Calculated properties

Within TASK on r²SCAN+rVV10 geometries, a shorted metal-ferroelectric-metal structure of Pca2_1 Hf0.5Zr0.5O2(111) with Ru(0001) as top and bottom electrodes (6-cation-layer film, cation-ordered, strained hcp Ru electrodes matching the film, abrupt single domain, cubic fluorite taken as zero polarization, Mo in place of Ru in the top electrode's first plane, the top interface at the head of P) (remark: not checked against measurements) is found to have a shift of the top interface's electron barrier from the unmodified interface's of -0.83 eV.